Computed values

WRu<sub>3</sub>Al<sub>2</sub>, (110) surface slab, about 8 Å thick ({110} on the underlying cubic axes), with Ga for the outermost Al by LDA -> DOS within ~0.2 eV of E<sub>F</sub> 0.703 states/eV per atom
(001)-oriented Pt<sub>4</sub>Ag surface [C2/m, monoclinic], 6.0 Å film by PBEsol -> DOS within ~0.2 eV of E<sub>F</sub> 1.460 states/eV per atom
Pd<sub>5</sub>Ag, (010) surface slab, about 12 Å thick, with Ni for the outermost Pd by HSE06 -> DOS within ~0.2 eV of E<sub>F</sub> 0.331 states/eV per atom, spin polarization around the Fermi energy -31.75 %, largest on-site spin moment 1.042 μB
ZrTiSe<sub>2</sub>Te<sub>2</sub> [P2/m, monoclinic] by r2SCAN+D3(BJ) -> DOS within ~0.2 eV of E<sub>F</sub> 0.227 states/eV per atom
(0001)-oriented Mn<sub>3</sub>Co surface [P6<sub>3</sub>/mmc, hexagonal], 7.8 Å film by r2SCAN -> DOS within ~0.2 eV of E<sub>F</sub> 1.243 states/eV per atom
TaMoSi [Ima2] by HSE06 -> DOS within ~0.2 eV of E<sub>F</sub> 0.502 states/eV per atom
Sc2Zr2Ag [I4/mmm], (110) surface, 9.0 Å film by LDA -> DOS within ~0.2 eV of E<sub>F</sub> 1.455 states/eV per atom
ScCoTiSi<sub>2</sub> [C2/m, monoclinic] by HSE06 -> DOS within ~0.2 eV of E<sub>F</sub> 0.287 states/eV per atom
(001)-oriented Ag<sub>4</sub>Cu<sub>3</sub> surface [C2/m, monoclinic], 7.5 Å film by HSE06 (remark: doubtful) -> DOS within ~0.2 eV of E<sub>F</sub> 0.215 states/eV per atom
Ta2NbAl2, (100) film, about 14 Å thick (on the ordered crystal's own axes), with Zn for the outermost Al by r2SCAN -> DOS within ~0.2 eV of E<sub>F</sub> 0.722 states/eV per atom
PdAuSnSb, (11-20) surface slab, about 8 Å thick, with In for the outermost Sn by PBEsol -> DOS within ~0.2 eV of E<sub>F</sub> 0.494 states/eV per atom
SrAgZn<sub>2</sub>In [Imm2, orthorhombic] by PBEsol -> DOS within ~0.2 eV of E<sub>F</sub> 0.530 states/eV per atom
(10-11)-oriented PdAg<sub>3</sub> surface [P6<sub>3</sub>/mmc, hexagonal], 10.1 Å film by HISS -> DOS within ~0.2 eV of E<sub>F</sub> 0.176 states/eV per atom
(110)-oriented MgNi<sub>2</sub>H<sub>3</sub> surface [Cmce, orthorhombic], 6.0 Å film by HSE06 -> DOS within ~0.2 eV of E<sub>F</sub> 0.105 states/eV per atom
(001)-oriented ScTiNi surface [Pnma, orthorhombic], 3.7 Å film by HSE06 -> DOS within ~0.2 eV of E<sub>F</sub> 0.688 states/eV per atom
(110)-oriented HfZrAg surface [I4mm, tetragonal], 9.0 Å film by r2SCAN -> DOS within ~0.2 eV of E<sub>F</sub> 1.169 states/eV per atom